First-principles data

According to DD-r2SCANH, PbGe2Cl6 [C2/m] has a calculated band gap E$_{g}$ of 5.2 eV.
According to r2SCAN, Ba1 Mg1 O6 W1 Y1 [Cm, monoclinic] has a cell volume per atom of 13 Å³ per atom.
At the HSEsol level, Al1 As3 Ga7 N5 [P3m1, trigonal] (-3% biaxial strain in the (0001) plane) shows a DOS near E$_{F}$ (about ±0.4 eV) of 0.056 states/eV per atom, a strain energy per atom of 24.25 meV/atom and a mean biaxial stress (tension positive) of -9.290 GPa.
At the r2SCAN level, Br2 Pb1 [P4$_{2}$/mnm, tetragonal] shows a calculated direct band gap of 3.125 eV. In the lab, Br2 Pb1 (Pnma) shows a band gap of 4.23 eV (from exciton spectrum).
According to rev-vdW-DF2, Pt2AgAu [P2/m] (+2% biaxial strain in the (001) plane, other dimensions held) has a DOS near E$_{F}$ (about ±0.2 eV) of 0.560 states/eV per atom, a ⟨v$_{F}$⟩ of 5.549 10⁵ m/s, a strain energy per atom of 16.97 meV/atom and a mean biaxial stress (tension positive) of 7.992 GPa.
According to OFR2, Cu4 Pd1 Zr1 [F-43m, cubic] has a formation energy of -0.3 eV atom⁻¹.
At the HSE06 level, ordered Cd$_{0.5}$Hg$_{0.5}$S$_{0.5}$Te$_{0.5}$ [Cm, monoclinic] (+1.2% shear strain between [010] and [001]) shows a calculated direct band gap of 0.637 eV, a strain energy per atom of 0.244 meV/atom and a shear stress component of 0.216 GPa.
At the PBEsol level, Al1 C1 W1 Zr1 [P-3m1, trigonal] shows a bulk resistivity at room temperature of 32 micro-ohm cm.